Pt₃Pd₂Ga(010) slab in No. 12, film thickness 8.4 Å by r²SCAN -> avg. NN distance r_NN 2.642 angstrom, geometric slab thickness excluding atomic radii 7.230 angstrom, shortest interatomic distance d_min 2.608 angstrom
In2Ga2P3As in Amm2 by r²SCAN -> lattice parameter a 4.047 angstrom, b-axis length 8.064 angstrom, c lattice constant 11.54 angstrom
NbPd₂ in No. 139 by SevenNet-l3i5 (machine-learned potential) -> cell volume per atom 16.3 A^3/atom
GaAl₃Sb₄ in No. 9, neutral Sb vacancy (site 4 of 4), 32-atom supercell, referenced to the pure elements by HSE (remark: doubtful: it includes the strain energy of another functional's geometry) -> defect formation enthalpy ΔH_f 3.87 eV
YPS in No. 62, Sb incorporated on the S sublattice (site 2 of 2), 1-in-16 replacement by HSE -> theoretical largest eigenvalue gap in the neighborhood of the Fermi level 0.343 eV, theoretical energy gap between occupied and unoccupied states 0.000 eV
NpPd₂Ge₂ in No. 139 by GGA-PBEsol -> net magnetic moment μ 0.77 μ_B/atom
La₂SnO₅ in No. 55 by MACE-MPA-0 (machine-learned potential) -> cell volume per atom 13.9 A^3/atom
La₂YSc in No. 8, neutral La vacancy (site 2 of 2), 36-atom supercell by OFR2 -> average DOS within approximately ±0.4 eV of the Fermi level 1.462 states/eV per atom
TiCoAl in No. 63, neutral Ti vacancy, 36-atom supercell, referenced to the pure elements by BEEF-vdW (remark: doubtful: it includes the strain energy of another functional's geometry) -> defect formation enthalpy ΔH_f 2.72 eV
ScPtSn in No. 216 by WC -> average DOS within approximately ±0.2 eV of the Fermi level 0.907 states/eV per atom, mean carrier speed at the Fermi energy 3.488 10⁵ m/s
InAlAsSb in No. 156 by evGW@r²SCAN -> theoretical electronic band gap 0.70 eV
Ba₂CN₂I₂ in No. 12 by r²SCAN+SOC -> hole eff. mass (directional harmonic avg.) 1.217 m₀